Computed values

formula & space group & case & functional & remark & ionization potential (IP) [eV] \\
\hline
(0001)-oriented cadmium monoxide surface & P6$_{3}$/m & 7.4 Å film & GGA-PBEsol & - & 5.90 \\
barium aluminum sulfide & - & (100) film, about 8 Å thick (on the ordered crystal's own axes), with Se for the outermost S & HISS & - & 7.17 \\
(11-20)-oriented Mg$_{5}$CaP$_{4}$ surface & P-3m1 & 4.2 Å film & HSE12s & - & 4.87 \\
(110)-oriented lanthanum dititanate surface & C2/m & 11.6 Å film & r2SCAN+rVV10 & - & 6.31 \\
(001)-oriented VCa$_{3}$N$_{3}$ surface & Cmcm & 10.0 Å film & DFT-LDA & - & 2.43 \\
ScSb3Se4Te2 & Cm & sheet, 2 layers & HSE06 hybrid DFT & doubtful & 5.99 \\
(110)-oriented CaNaP surface & F-43m & 19.0 Å film & r2SCAN+D3(BJ) & - & 3.96 \\
(11-20)-oriented CuNiSr$_{2}$P$_{2}$ surface & P-6m2 & 4.0 Å film & HSE06 hybrid DFT & - & 3.04 \\